[BEEF-vdW] Mg2HfIn in P4/mmm, W substituting for Hf, 1 in 8: substitution energy E_sub = 2.01 eV
[vdW-DF-C09] ZrCoNiSn in F-43m, no. 216, Ir replacing Co (Ir(Co)), 1/8 substitution (remark: doubtful: it includes the strain energy of another functional's geometry): substitution energy E_sub = -0.31 eV
[HSE06] SnGe12Si3 in P3m1, no. 156, Al replacing Si (Al(Si)) (site 2 of 3), 1/9 substitution: substitution energy E_sub = 0.30 eV
[r2SCAN+D3(BJ)] BaH2Cu3V2O10 in C2/m, S substituting for O (site 1 of 4), 1 in 20 (remark: not the ground state): substitution energy E_sub = 2.60 eV
[r2SCAN] Hf2Ge in I4/mcm, Cu substituting for Ge, 1 in 8: substitution energy E_sub = 1.99 eV
[r2SCAN] Ba5La3S8 in R-3m, no. 166, Br replacing S (Br(S)) (next to 4 Ba and 2 La), 1/16 substitution: substitution energy E_sub = 1.24 eV
[LDA] In4Se3S, Cl replacing Se (Cl(Se)) (site 3 of 3) in a sheet, 1/12 substitution (remark: doubtful: it includes the strain energy of another functional's geometry): substitution energy E_sub = 0.15 eV
[r2SCAN] Zr5Pb3P in P63/mcm, no. 193, Se replacing P (Se(P)), 1/4 substitution: substitution energy E_sub = 0.38 eV